Calculated properties

Cs2UOCl5 [I4mm, no. 107] by HSE06 -> magnitude of the largest U magnetic moment within atomic spheres 0.77 Bohr magnetons
RbNaScCl5 [C2/c] by r2SCAN+rVV10 -> unsigned quadrupole coupling constant (QCC) of Na 2.24 MHz, highest nuclear quadrupole resonance frequency of sodium 1.14 MHz, main component V_zz of the EFG tensor at Sc 2.31 ×10²¹ V/m², EFG asymmetry parameter η at the Sc site 0.33, unsigned quadrupole coupling constant (QCC) of Sc 12.3 MHz, highest nuclear quadrupole resonance frequency of scandium 2.61 MHz
AuGaS2 [Cc, no. 9] by r2SCAN -> per-atom electron population of the occupied Au(5d) states 9.6, gold 5d band centre (filled states only, valence band top at zero) -3.43 eV, per-atom electron population of the occupied Ga(4s) states 1.0, gallium 4s band centre (filled states only, valence band top at zero) -8.27 eV, per-atom electron population of the occupied Ga(4p) states 1.7, per-atom electron population of the occupied S(3p) states 4.6
beta-Nb2N by r2SCAN -> real relative permittivity (n² − k²) at 633 nm 4.7, imaginary dielectric function ε_2(633 nm) 26
rock-salt ErAs by r2SCAN -> average partial charge on erbium by Bader partitioning 1.75 e, average partial charge on arsenic by Bader partitioning -1.75 e
IrSbXeF12 [Cc] by r2SCAN+rVV10 shifted to the HSE06 gap -> long-wavelength limit of the optical refractive index n_∞ 1.65, electronic part of the relative permittivity (ε_el) 2.71, index of refraction n for 589 nm light 1.68, long-wavelength birefringence 0.154, Δn(589 nm) 0.173, E_onset (direct absorption, α = 1/μm) 3.14 eV
Li4FeTeO6 [C2, no. 5] by HSE06 -> computed E_g (direct) 2.83 eV, computed band gap in the presence of spin-orbit coupling 2.44 eV
Zr2CrAl3 [P63/mmc, no. 194] by r2SCAN -> main component V_zz of the EFG tensor at Zr 0.36 ×10²¹ V/m², EFG asymmetry parameter η at the Zr site 0.00, unsigned quadrupole coupling constant (QCC) of Zr 1.53 MHz, highest nuclear quadrupole resonance frequency of zirconium 0.458 MHz, main component V_zz of the EFG tensor at Cr 2.53 ×10²¹ V/m², EFG asymmetry parameter η at the Cr site 0.00